Computed values

## Cd3MnTe4 [Pmm2], +4.5% biaxial strain in the (001) plane, other dimensions held
DFT (r2SCAN) results
mean NN distance: 2.872 Å
shortest Te nearest-neighbour distance: 2.825 Å
longest center-to-vertex distance in the Te coordination polyhedron: 2.930 Å

## rhombohedral Cd5S3Se2 [R3m], -1.5% biaxial strain in the (11-20) plane, other dimensions held
DFT (PBEsol) results
mean NN distance: 2.517 Å
shortest Se nearest-neighbour distance: 2.581 Å
longest center-to-vertex distance in the Se coordination polyhedron: 2.607 Å

## Ge2SSe, 2D sheet, +4% uniaxial strain along a shortest lattice vector, other dimensions held
DFT (PBEsol) results
mean NN distance: 2.431 Å
thickness d from the bottommost to the topmost atom: 2.474 Å
shortest Se nearest-neighbour distance: 2.502 Å
longest center-to-vertex distance in the Se coordination polyhedron: 2.682 Å

## cubic Nb3Pb [Pm-3n], on the lattice of Nb3Al
DFT (PBE) results
mean NN distance: 2.674 Å
average Pb-site bond length (12 nearest neighbors): 2.904 Å

## Ge2PBr, 2D sheet, +1% biaxial strain in its plane
DFT (PBEsol) results
mean NN distance: 2.481 Å
thickness d from the bottommost to the topmost atom: 8.417 Å
shortest Br nearest-neighbour distance: 2.661 Å
longest center-to-vertex distance in the Br coordination polyhedron: 2.661 Å

## hexagonal Al3V3N8 [P-6], +1.6% uniaxial strain along [1-100], other dimensions held
DFT (PBEsol) results
mean NN distance: 1.783 Å
shortest N nearest-neighbour distance: 1.733 Å
longest center-to-vertex distance in the N coordination polyhedron: 1.944 Å

## AlTa [P3m1], on the lattice of AlW
DFT (r2SCAN) results
mean NN distance: 2.760 Å
average Ta-site bond length (12 nearest neighbors): 2.832 Å

## rock-salt SnP, +4.5% uniaxial strain along [001], other dimensions held
DFT (PBEsol) results
mean NN distance: 2.757 Å
shortest P nearest-neighbour distance: 2.757 Å
longest center-to-vertex distance in the P coordination polyhedron: 2.881 Å

## Ta3Nb4VN8 [Cm], +2.4% biaxial strain in the (001) plane, other dimensions held
DFT (r2SCAN) results
mean NN distance: 2.213 Å
shortest Ta nearest-neighbour distance: 2.204 Å
longest center-to-vertex distance in the Ta coordination polyhedron: 2.264 Å

## trigonal Y3Sc2GaN6 [P3m1], on the lattice of Y3Sc2InN6
DFT (PBE) results
mean NN distance: 2.354 Å
average Ga-site bond length (6 nearest neighbors): 2.289 Å

## SnBiSbTe4, 2D sheet, +2% biaxial strain in its plane
DFT (PBEsol) results
mean NN distance: 3.051 Å
thickness d from the bottommost to the topmost atom: 10.89 Å
shortest Sb nearest-neighbour distance: 2.961 Å
longest center-to-vertex distance in the Sb coordination polyhedron: 3.223 Å

## orthorhombic Ru5Co3Al8 [Pmmm], +2.25% shear strain between [010] and [001]
DFT (PBEsol) results
mean NN distance: 2.501 Å
shortest Ru nearest-neighbour distance: 2.525 Å
longest center-to-vertex distance in the Ru coordination polyhedron: 2.961 Å

## trigonal Sn5SiGe6 [P31m], +1.5% shear strain between [1-100] and [11-20]
DFT (r2SCAN) results
mean NN distance: 2.543 Å
shortest Ge nearest-neighbour distance: 2.418 Å
longest center-to-vertex distance in the Ge coordination polyhedron: 2.684 Å

## trigonal Sr2AsNbTe6 [P-3m1], on the lattice of Sr2SbNbTe6
DFT (PBEsol) results
mean NN distance: 2.974 Å
average As-site bond length (6 nearest neighbors): 2.858 Å

## cubic In2CuSn [Fm-3m], on the lattice of Ag2CuSn
DFT (PBEsol) results
mean NN distance: 2.805 Å
average In-site bond length (8 nearest neighbors): 2.805 Å

## monoclinic TaNb4N5 [Cm], -3% uniaxial strain along [001], other dimensions held
DFT (r2SCAN) results
mean NN distance: 2.174 Å
shortest N nearest-neighbour distance: 2.162 Å
longest center-to-vertex distance in the N coordination polyhedron: 2.234 Å

## α-CsCl, +1.5% biaxial strain in the (110) plane, other dimensions held
DFT (PBE) results
mean NN distance: 3.661 Å
shortest Cl nearest-neighbour distance: 3.661 Å
longest center-to-vertex distance in the Cl coordination polyhedron: 3.697 Å

## B1 ScN, +3.6% biaxial strain in the (001) plane, other dimensions held
DFT (PBE) results
mean NN distance: 2.253 Å
shortest Sc nearest-neighbour distance: 2.253 Å
longest center-to-vertex distance in the Sc coordination polyhedron: 2.334 Å

## orthorhombic MgTiB4 [Pmmm], on the lattice of MgScB4
DFT (PBEsol) results
mean NN distance: 2.006 Å
average Ti-site bond length (12 nearest neighbors): 2.490 Å

## A15 Mo3Ga, +2.25% biaxial strain in the (001) plane, other dimensions held
DFT (PBE) results
mean NN distance: 2.583 Å
shortest Ga nearest-neighbour distance: 2.789 Å
longest center-to-vertex distance in the Ga coordination polyhedron: 2.835 Å

## monoclinic AlNbO4 [P21], on the lattice of ScNbO4
DFT (PBE) results
mean NN distance: 1.848 Å
average Al-site bond length (7 nearest neighbors): 2.281 Å

## orthorhombic MgSn2O5 [Cmcm], +2% uniaxial strain along [010], other dimensions held
DFT (PBEsol) results
mean NN distance: 2.036 Å
shortest O nearest-neighbour distance: 1.998 Å
longest center-to-vertex distance in the O coordination polyhedron: 2.253 Å

## luzonite-type In3GaAs4 [P-43m], -4.5% uniaxial strain along [110], other dimensions held
DFT-LDA results
mean NN distance: 2.474 Å
shortest Ga nearest-neighbour distance: 2.412 Å
longest center-to-vertex distance in the Ga coordination polyhedron: 2.436 Å

## In8Te4Se3S, 2D sheet, +1.5% biaxial strain in its plane
DFT (PBEsol) results
mean NN distance: 2.716 Å
thickness d from the bottommost to the topmost atom: 5.404 Å
shortest In nearest-neighbour distance: 2.588 Å
longest center-to-vertex distance in the In coordination polyhedron: 2.815 Å